First-principles data

1. trigonal TiGa2Ba3O8 [P-3m1]: r²SCAN Ga–O nearest-neighbor distance 1.76 angstrom, Ti–O nearest-neighbor distance 1.98 angstrom, Ba–O nearest-neighbor distance 2.43 angstrom
2. cubic Cu3Ba4Ge20 [Pm-3n]: r²SCAN Cu–Ge nearest-neighbor distance 2.41 angstrom, distance between nearest germanium atoms 2.47 angstrom, Ba–Ge nearest-neighbor distance 3.39 angstrom
3. trigonal Zn2TlCs3Br8 [P-3m1]: r2SCAN+rVV10 Zn–Br nearest-neighbor distance 2.33 angstrom, Tl–Br nearest-neighbor distance 3.12 angstrom, Cs–Br nearest-neighbor distance 3.46 angstrom
4. hexagonal Al5TlAc5 [P-6m2]: r²SCAN distance between nearest aluminum atoms 2.78 angstrom, Ac–Al nearest-neighbor distance 3.28 angstrom, Ac–Tl nearest-neighbor distance 3.39 angstrom
5. Ca3Cu11 [Immm]: r²SCAN distance between nearest copper atoms 2.42 angstrom, Ca–Cu nearest-neighbor distance 2.87 angstrom
6. monoclinic Y2LaCaTe4 [P2/m]: r2SCAN+rVV10 Y–Te nearest-neighbor distance 3.06 angstrom, Ca–Te nearest-neighbor distance 3.15 angstrom, La–Te nearest-neighbor distance 3.20 angstrom
7. monoclinic SnLiRbO2 [C2/m]: r2SCAN+rVV10 Li–O nearest-neighbor distance 1.89 angstrom, Sn–O nearest-neighbor distance 2.02 angstrom, Rb–O nearest-neighbor distance 2.86 angstrom
8. Ni15ZnSn4 [P4/mmm]: r²SCAN distance between nearest nickel atoms 2.48 angstrom, Ni–Zn nearest-neighbor distance 2.48 angstrom, Ni–Sn nearest-neighbor distance 2.60 angstrom
9. monoclinic Ni2Sc5 [C2/c]: r²SCAN Sc–Ni nearest-neighbor distance 2.51 angstrom
10. BaSr11 [P4/mmm]: r²SCAN distance between nearest strontium atoms 4.32 angstrom, Ba–Sr nearest-neighbor distance 4.35 angstrom
11. tetragonal Cs2TeI4Cl2 [I4/mmm]: r2SCAN+rVV10 Te–Cl nearest-neighbor distance 2.56 angstrom, Te–I nearest-neighbor distance 2.95 angstrom, Cs–I nearest-neighbor distance 3.97 angstrom
12. La2AgGa3 [Fmmm]: r²SCAN distance between nearest gallium atoms 2.50 angstrom, Ag–Ga nearest-neighbor distance 2.63 angstrom, La–Ag nearest-neighbor distance 3.28 angstrom